Formula & Symmetry & Case & Method & Remark & Result \\
\hline
sinoite (Si2N2O) & - & Al(Si)–B(Si) center, charge 0, spin 1, about C1 symmetry, nucleus: Al with 1 O at 1.70 Å and 3 N at 1.81 to 1.93 Å, part of the defect, 1.93 Å from the atom with the most spin & DFT-HSE06 & - & ²⁷Al quadrupolar coupling constant 10.1 MHz; η_EFG 0.04; Voronoi atomic spin population ρ -0.001 electrons; s contribution to the site's PAW-sphere spin magnetisation -0.003 electrons; l = 1 component of the spin population in the atom's PAW sphere -0.006 electrons; atomic d spin population ρd (PAW sphere) 0.002 electrons \\
CoSi & P2_13 & randomly located nitrogen interstitial defects (N_i), 6.2 per 100 host sites, ferromagnetic initial configuration, static lattice, directionally averaged & r2SCAN + Kubo-Greenwood on PBEsol geometries & not checked against measurements; unreliable and perhaps mostly an artifact, as the method gives even the perfect crystal a sizable resistivity; the host has few or slow carriers, so it may be off severalfold; some moments ended antiparallel, which may not be the lowest order; this functional tends to overestimate metals' moments & spin-up residual resistivity (spin parallel to the initial moments) 860 uOhm cm; spin-down residual resistivity (spin antiparallel to the initial moments) 1000 uOhm cm \\
polar orthorhombic (Pca21) HfO2 with Gd on 12.5% of the cation sites, Si on 6.25% of the cation sites and compensating vacancies on 3.12% of the O sites & - & stress-free, one quasi-random Hf26Gd4Si2O62 cell, lowest unconstrained path found for polarization reversal in 32 formula units & DFT-r2SCAN & not checked against measurements; the polar phase is strongly distorted; the path passes a structure below both polar states & polarisation switching barrier 22.0 meV per formula unit \\
HfZrO4 & Pc & F on O's site next to La on Zr's site, polar orthorhombic phase, Hf and Zr in alternate (001) planes, charge +1, spin 1/2, on the O site with 2 Hf and 1 Zr at a mean 2.11 Å, about C1 symmetry, nucleus: Zr with 7 O at 2.02 to 2.29 Å, 2.12 Å from the atom with the most spin & DD-PBE0 on HSE06 geometries & a lower, rearranged state exists; the isotropic part lacks core polarization & axial hyperfine parameter b of ⁹¹Zr (defined by A∥ = a + 2b) -0.82 MHz \\
a single In adatom at a B step (with a triangular microfacet) of Hf(0001) & - & - & transition-state theory on r2SCAN+rVV10 with PBEsol's prefactor & this method missed its lab check on barriers; the slab's magnetism may be an artefact; the prefactor is assumed, and may be tenfold off & step-down rate per path via exchange with a step-edge atom at 25 °C 3.5e+06 s⁻¹; step-down rate per path via exchange with a step-edge atom at 100 °C 5.2e+07 s⁻¹; step-down rate per path via exchange with a step-edge atom at 250 °C 1.1e+09 s⁻¹; step-down rate per path via exchange with a step-edge atom at 400 °C 6.3e+09 s⁻¹ \\
Rh(111) with no preadsorbed species & - & band of the rock of NH2 bonded to two Rh (2 modes per cell) at the reacting site after the step N2H4 → NH2* + NH2* (N2H4 dissociates at its N-N bond), in-plane cell area of 1.0 nm² & DFT-PBEsol & such values missed their lab check in r2SCAN+rVV10; the product may have lower forms & intensity-weighted mean harmonic frequency 618 cm^-1 \\
rhombohedral LaAlO3 & R-3c & Hf on Al's site next to a vacancy of La, charge -2, atom: O with 2 Al at 1.87 to 1.88 Å and 3 La at 2.59 to 2.66 Å, 2.7 Å from the defect & DFT-r2SCAN & - & QTAIM atomic charge of O in the ground state -1.56 e; shift in the QTAIM atomic charge of O from its value in the defect-free crystal -0.01 e \\
bare amorphous Al2O3 substrate & - & surface O atom (bonded to 2 Al, and to In of the adsorbate; 0.2 Å below the adsorbate-free surface's top heavy atom) beside reacted InMe3 (split into C2H6In (on O) and CH3 (on Al)), at a coverage of 0.90/nm² & PBEsol ΔSCF on r2SCAN+rVV10 geometries & its lab check passed, but had no case like this; one small patch, and a learned potential made the glass; other products may be lower & EB(O 1s) (adsorbate-free surface E_vac = 0, calibrated to one experimental line) 536.53 eV; O 1s relative binding energy (substrate line set to zero) -0.36 eV \\
gas-phase dissociative electron attachment e⁻ + Ti(C5Me5)H3 → Ti(C5Me5)H2 + H⁻ & - & - & PBE0-D3(BJ)//ωB97X-D3(BJ) & not checked against measurements & thermodynamic threshold energy at 0 K 1.74 eV \\
one Sc atom on free-standing monolayer 1H-MoSe2 with a vacancy of one Mo and three of its Se neighbours (cut from the upper face) & - & where it lands from above, in a periodic sheet of 77 atoms & r2SCAN+rVV10 & - & E_HOMO vs. vacuum level on the side with the atom -5.30 eV; lowest unoccupied level relative to vacuum on the atom side -4.91 eV \\
o-HfO2 & Pca2_1 & Si(Hf)–O(i) center, charge +1, spin 1/2, about C1 symmetry, nucleus: O with 1 O at 1.31 Å and 2 Hf at 2.25 to 2.26 Å, 1.31 Å from the atom with the most spin & r2SCAN on HSE06 geometries & the electron may be partly the host's own; in a test radical the isotropic part was over 25% off the all-electron value & ¹⁷O hyperfine coupling (Axx + Ayy + Azz)/3 -36.2 MHz; A_dip(¹⁷O) (A∥ = A_iso + 2A_dip) -50.5 MHz \\
the product complex of the gas-phase protolysis Cu(hfac)(vtms) + HI → Cu(vtms)I + Hhfac & - & singlet; Hhfac: hexafluoroacetylacetone (enol), hfac: hexafluoroacetylacetonate, vtms: vinyltrimethylsilane, SiC5H12 & ωB97X-D3(BJ) & - & ΔS(298 K, 1 bar) relative to separated reactants -141.3 J/(mol K); total Hirshfeld charge of the reactant 1 fragment 0.24 e \\
decomposition of surface-bound CN into carbon and N adatoms on Pt(111) & - & - & harmonic transition-state theory on rev-vdW-DF2 & this method missed its lab check on barriers; the saddle has no imaginary mode on a rigid slab; a much lower path may exist & log10 of the forward rate constant in s⁻¹ at 200 °C -4.2; log10 of the forward rate constant in s⁻¹ at 300 °C -1.4; log10 of the forward rate constant in s⁻¹ at 400 °C 0.6; log10 of the reverse rate coefficient in s⁻¹ per surface site at 300 °C, for unit coverages of the reacting species -1.7 \\
the intermediate in the aqueous cleavage of the In-N bond of InF2(H2O)-NHIn(OH)2(H2O) (a cluster model of InN) by HF2⁻ & - & 3 further explicit waters, etchant at 1 mol/L, a path on which the metal first binds the new group; at this point: with the bond whole and a new group other than water on the metal & B3LYP-D4/C-PCM & - & indium–nitrogen separation along the bond to the leaving group 2.210 Å \\
otherwise H-covered Si(111) & - & band of the Si-H stretch of SiH bonded to three Si (one mode per cell) at the reacting site after the step BH3(g) → BH2* + H* (at two neighbouring top atoms (bare Si and bare Si)), 1.2 nm² cell & r2SCAN+rVV10 & the product may have lower forms & harmonic frequency 2149 cm^-1; Morse-corrected vibrational frequency 2069 cm^-1; harmonic freq. (deuterated, H → D) 1546 cm^-1 \\
additional Fe atom in F-doped silica glass (SiOF) with 7% F & - & charge state -1, EF at midgap, averaged over the lowest-energy site of each cell & DD-PBE0 on r2SCAN geometries & not checked against measurements; the glass is a bond-switching model & incorporation energy relative to an isolated Fe atom 3.17 eV \\
h-BN & P63/mmc & B on N's site next to B on N's site, at the measured lattice, charge -1, spin 1/2, about Cs symmetry, nucleus: B with 3 N at 1.45 to 1.47 Å, 3.1 Å from the atom with the most spin, mean of 2 alike & PBEsol on HSE06 geometries & - & ¹¹B isotropic HFCC 0.70 MHz; ¹¹B anisotropic hyperfine constant b (A∥ = a + 2b) 1.10 MHz; nuclear quadrupole coupling constant of ¹¹B 3.35 MHz; Voronoi atomic spin population ρ 0.016 electrons \\
amorphous In-Zn mixed oxide with a molar In-to-Zn ratio of 1:5 & - & O atom (neighbours Zn at 2.04 Å (which has 4 O), Zn at 2.06 Å (4 O), Zn at 2.07 Å (4 O), In at 2.36 Å (6 O), In at 2.52 Å (6 O)), quenched structure 5, no defects, broadening of 1 eV, energy axis shifted so the ZnO peak matches experiment & r2SCAN with a full core hole & not checked against measurements; a learned potential made the glass & σ_peak (O K-edge absorption, 1st of 2 peaks) 1.13 Mb; O K-edge absorption cross section at the 2nd of 2 peaks 1.13 Mb \\
SnSSe (S-Sn-Se from the bottom) on ZrS2 bilayer sliding from AbC AcB to AbC BaC stacking & - & atomic planes listed from the bottom, A/B/C for anions, layers strained to share one in-plane unit cell & optB86b-vdW & not checked against measurements & lattice constant a 3.700 Å; change in the potential step ΔV = V(vacuum above) − V(vacuum below) -68.2 mV; switchable P_2D (half the absolute change in vertical dipole per area) 0.302 pC/m \\
monoclinic ZrO2 & - & F(O)–Nb(Zr) center, charge 0, spin 1, on the O site with 3 Zr at a mean 2.09 Å, about C1 symmetry, nucleus: Nb with 6 O at 2.09 to 2.28 Å and 1 F at 2.22 Å, part of the defect and with the most spin & PBEsol on HSE06 geometries & transition-metal guests' couplings missed their lab check; much of the isotropic part may be the PAW potential's error; the PAW potential put a test molecule's isotropic part far off; the orbital term is left out, and may be large & isotropic hyperfine parameter a(⁹³Nb) -147 MHz \\
P on Si's site with added H near the interface of HfO2/SiO2 on Si0.75Ge0.25(001) strained to Si & - & 2.1 Å into the Si0.75Ge0.25 from interface 1, the upper (001) face of Si0.75Ge0.25 against SiO2 & DFT-r2SCAN & one site in one model; one charge is only metastable; includes a wider rearrangement of the stack; its depth differs with its charge; the same calculation in HSE06 missed its lab check & thermodynamic charge transition level ε(+1/0) referenced to the Si0.75Ge0.25 valence band maximum -0.93 eV \\
In-Ga-Zn oxide (amorphous, 1:2:1 metal atomic ratio) & - & O atom (bonded to 1 In, 2 Ga and 1 Zn; 3.71 Å from the defect) at an O vacancy with one H 3.9 Å away (charge -1; as H on metal; the missing O was bonded to 1 In, 2 Ga and 1 Zn; the metals nearest to the vacant site are Ga at 1.8 Å, In at 2.0 Å, In at 2.2 Å, Zn at 2.5 Å and In at 3.2 Å) & HSE06 on r2SCAN geometries & such values missed their lab check; a learned potential made the glass; the structure isn't a minimum in HSE06; metals trap two of the electrons, and in HSE06 such forms are almost never as stable as charge +1 & ¹⁷O NMR quadrupolar coupling parameter C_Q 4.30 MHz \\
(001)-oriented polar orthorhombic Hf0.5Zr0.5O2 (space group Pca2_1) between short-circuited (110)-oriented molybdenum electrodes & - & 8 cation planes thick, ordered alloy, bcc Mo strained to fit the film, abrupt single-domain model, polarization counted from cubic fluorite, with 1 O added for each outermost cation at its top interface, polarized toward the top interface & RPBE on r2SCAN+rVV10 geometries & not checked against measurements & n-type Schottky barrier shift at the top interface with respect to the stoichiometric case 0.06 eV \\
the reaction Ti(N(CH3)2)3(Cp)* → Ti(cyclo[CCHCHCHCH])(N(CH3)2)3* + H* on Si-terminated C54-TiSi2(111) precovered with 8.8 Si per nm² & - & 1.82 nm² cell & harmonic transition-state theory on optB88-vdW//rev-vdW-DF2 & the same calculation in rev-vdW-DF2 missed its lab check on clean surfaces' barriers; the search may have missed a lower arrangement of the layer; the barrier may be too low, as DFT didn't follow the whole path; may be too fast, as any rise to the separated fragments isn't counted & log10 of the forward rate constant in s⁻¹ at 200 °C 2.2; log10 of the forward rate constant in s⁻¹ at 300 °C 4.1; log10 of the forward rate constant in s⁻¹ at 400 °C 5.4; log10 of the reaction probability per incident gas molecule at 300 °C -3.4 \\